Calculated properties

At the r2SCAN+rVV10 level, Mg(0001) [P63/mmc] deposited on MgSiN2(100) [Pna21] shows a shortest film–substrate distance of 2.01 angstrom and an interface dipole of 0.0857 eV.

According to HSE06 + spin-orbit coupling, In0.4375Ga0.5625As0.125P0.875/Al0.8125Ga0.1875As0.875P0.125 on GaAs(001) has a barrier height for electrons going from In0.4375Ga0.5625As0.125P0.875 to Al0.8125Ga0.1875As0.875P0.125 of 0.0501 eV, a barrier height for holes going from In0.4375Ga0.5625As0.125P0.875 to Al0.8125Ga0.1875As0.875P0.125 of 0.106 eV, a calculated energy gap of In0.4375Ga0.5625As0.125P0.875 of 1.81 eV and a calculated energy gap of Al0.8125Ga0.1875As0.875P0.125 of 1.97 eV.

At the r2SCAN+rVV10 level, I4/mmm OsAl2(001) on F-43m GaSb(100) shows a shortest film–substrate distance of 2.63 angstrom and an interface dipole of -1.73 eV.

According to r2SCAN+rVV10 with HSE06 band edges, RbF(100) [Fm-3m] contacted by Au(100) [Fm-3m] (remark: this method failed a lab check: a barrier's change between two metals on one substrate) has an n-type barrier height of 4.07 eV and a p-type barrier height of 3.67 eV.

At the r2SCAN meta-GGA level, Zn2V [I4/mmm, tetragonal] shows an atomic volume of 13.8 Å^3/atom.

At the r2SCAN+rVV10 with HSE06 band edges level, YTaO4(010) [P2/c] contacted by Cu2SnTe3(010) [Imm2] (remark: this method failed a lab check: a barrier's change between two metals on one substrate) shows an n-type barrier height of 1.66 eV and a p-type barrier height of 3.97 eV.

According to r2SCAN+rVV10, 1L WSe2 on a TaC(100) electrode has an unrelaxed work of separation W_sep of 0.574 J/m2, an interlayer distance of 3.16 angstrom, a work function Φ of the contact of 3.63 eV and a vacuum level (VL) shift due to the added sheet of 0.205 eV.

According to r2SCAN+rVV10, Sb(01-15) [R-3m] deposited on CaSnO3(010) [Pnma] (remark: this method failed a lab check: work of separation) has a work of separation (WoS) of 0.566 J/m2.

According to HSE06 + spin-orbit coupling, the interface of In0.125Al0.5625Ga0.3125N with Ga0.4375Al0.5625N (substrate: In0.125Ga0.875N(0001)) (remark: this method failed a lab check: barrier for holes) has a barrier height for holes going from In0.125Al0.5625Ga0.3125N to Ga0.4375Al0.5625N of -0.0409 eV.

At the r2SCAN+rVV10 level, ZrSi2(001) [Cmcm] deposited on GeTe(100) [Fm-3m], coincidence cell 4 (remark: this method failed a lab check: work of separation) shows a work of separation (WoS) of 1.13 J/m2.

According to r2SCAN+rVV10, Al2O3(0001) [R-3c] deposited on ZnTe(110) [F-43m] has a work of separation (WoS) of 0.460 J/m2, a shortest film–substrate distance of 2.00 angstrom and an interface dipole of -0.213 eV.

At the r2SCAN+rVV10 with HSE06 band edges level, the SiC2N4(100) [Pn-3m]/GeO2(110) [P42/mnm] heterojunction shows a barrier height for holes going from SiC2N4 to GeO2 of 1.42 eV and a barrier height for electrons going from GeO2 to SiC2N4 of 3.24 eV.